Computed values

InP (F-43m), Al_In at the (111) intrinsic stacking fault, net charge 0 e | r²SCAN (VASP) (remark: not checked against measurements) | E_seg at the site nearest the fault plane, negative for binding 0.014 eV | E_seg at the most stable site near the fault, negative for binding -0.003 eV
Ag (Fm-3m), Ir_Ag at the (111) intrinsic stacking fault | RPBE on rescaled r²SCAN geometries (VASP) (remark: not checked against measurements) | E_seg at the site nearest the fault plane, negative for binding 0.032 eV | E_seg at the most stable site near the fault, negative for binding 0.000 eV
RuAl (Pm-3m), copper replacing aluminum at the fault corresponding to the peak of the [001](110) GSFE curve | PBEsol on r²SCAN geometries (remark: not checked against measurements; the straight path's top, though a path that relaxes sideways is lower) | E_seg at the site nearest the fault plane, negative for binding 0.294 eV | E_seg at the most stable site near the fault, negative for binding -0.036 eV
single Mg_Si defect in the first atomic layer of Co/Si-terminated CoSi(100) | BEEF-vdW on rescaled rev-vdW-DF2 geometries (remark: the same calculation in rev-vdW-DF2 missed its lab check on pure metals) | E_seg (vs. equivalent site 4.4 Å deep, negative when this site is preferred) -0.62 eV
Ge (Fd-3m), As_Ge at the (111) intrinsic stacking fault, 0 charge state, its own carrier present, heavy-doping regime | HSE06 on r²SCAN geometries (VASP) (remark: not checked against measurements; the cell has little or no gap) | E_seg at the site nearest the fault plane, negative for binding -0.053 eV
Au (Fm-3m), Ni on Au's site at the intrinsic stacking fault on (111) | DFT-r2SCAN (remark: not checked against measurements) | E_seg at the site nearest the fault plane, negative for binding 0.073 eV | E_seg at the most stable site near the fault, negative for binding 0.005 eV
Rh (Fm-3m), Bi_Rh at the (111) intrinsic stacking fault | DFT-r2SCAN (remark: not checked against measurements) | E_seg at the site nearest the fault plane, negative for binding -0.107 eV
TiN (Fm-3m), V_N at the coherent (111) twin boundary (twin plane on a cation layer) | PBEsol on r²SCAN geometries (remark: not checked against measurements) | E_seg at the site nearest the fault plane, negative for binding -0.055 eV
Cu (Fm-3m), Cu-site V at the energy barrier top for 1/2[1-10] shear on (110) | DFT-r2SCAN (remark: not checked against measurements) | E_seg at the site nearest the fault plane, negative for binding 0.053 eV | E_seg at the most stable site near the fault, negative for binding -0.046 eV
Ru (Fm-3m), Ga solute atom at an Ru lattice site, coherent TB on (111), | DFT-r2SCAN (remark: not checked against measurements; the reference site may not be converged) | E_seg at the site nearest the fault plane, negative for binding 0.141 eV | E_seg at the most stable site near the fault, negative for binding -0.060 eV
InAs (F-43m), Ti solute atom at an In lattice site, coherent TB on (111),, rotational twin, charge state +1 | HSE06 on r²SCAN geometries (remark: not checked against measurements) | dopant segregation energy at the site closest to the fault plane, taken from the side of the polar fault with the lower dopant energy, negative values meaning segregation is favored -0.039 eV
SiC (P6_3mc), substitutional As on the C site at the (4,4) quadruple Shockley stacking fault on the (0001) plane, 4H polytype, Zhdanov stacking sequence running towards the silicon face, in the +1 charge state | r²SCAN (VASP) (remark: not checked against measurements; uncertain by about 0.01 eV from the potential step across the fault) | energy change on moving the guest from a bulk cubic site on its lower-energy side of the polar fault to the site nearest the fault plane (negative if bound) 0.129 eV | energy change on moving the guest from a bulk cubic site on its lower-energy side of the polar fault to the lowest-energy site near the fault (negative if bound) 0.106 eV
GaAs (F-43m), B_Ga at the (111) intrinsic stacking fault, net charge 0 e | HSE06 on r²SCAN geometries (VASP) (remark: not checked against measurements) | E_seg at the site nearest the fault plane, negative for binding 0.035 eV | E_seg at the most stable site near the fault, negative for binding -0.009 eV
W (Im-3m), W-site Y at the energy barrier top for 1/2[11-1] shear on (112) | DFT-r2SCAN (remark: not checked against measurements) | E_seg at the site nearest the fault plane, negative for binding -1.072 eV
Ta (Im-3m), Rh solute atom at an Ta lattice site, coherent TB on (112),, after in-plane rigid-body translation from the ideal configuration | PBEsol on r²SCAN geometries (remark: not checked against measurements) | E_seg at the site nearest the fault plane, negative for binding 0.109 eV | E_seg at the most stable site near the fault, negative for binding 0.116 eV
Mo (Im-3m), Ru on Mo's site at the top of the slip by 1/2[1-11] on (110) | RPBE on r²SCAN geometries (remark: not checked against measurements) | E_seg at the site nearest the fault plane, negative for binding -0.510 eV